Within DD-r2SCAN, germanium-site iron (FeGe) in argutite (germanium dioxide) (ground-state configuration in each charge state) (remark: the supercell may bias an open shell's anisotropy; not checked against measurements) is found to have a minimum principal component of the elastic dipole tensor, charge state +1, Fermi level at the valence band maximum (positive for expansion) of -3.7 eV, a P2 (principal elastic dipole components ordered P1 ≤ P2 ≤ P3, positive = expansive), q = +1, EF = E_VBM of -1.1 eV and a highest elastic dipole principal value for the defect with charge +1, Fermi level at the top of the valence band (expansion positive) of 2.7 eV.

Within hybrid DFT (HSE06), a nitrogen–carbon defect pair (NO–CO) in α-alumina (ground-state configuration in each charge state) (remark: the spin is unsure; the supercell may bias an open shell's anisotropy; not checked against measurements) is found to have an E_f(strained) − E_f(unstrained) for q = +1 at EF = E_VBM, hydrostatic ΔV/V0 = -1.5% of 169 meV, an E_f(strained) − E_f(unstrained) for q = +1 at EF = E_VBM, hydrostatic ΔV/V0 = +1.5% of -170 meV, an E_form(ε_biax = -2%) − E_form(ε_biax = 0), (001) plane, q = +1, EF = EV of 512 meV, an E_form(ε_biax = +2%) − E_form(ε_biax = 0), (001) plane, q = +1, EF = EV of -314 meV, a formation energy at -1% strain under [100] uniaxial stress relative to the unstrained crystal, charge state +1, energetically most favourable orientation, Fermi level at the valence band maximum of 58 meV and a formation energy at +1% strain under [100] uniaxial stress relative to the unstrained crystal, charge state +1, energetically most favourable orientation, Fermi level at the valence band maximum of -81 meV.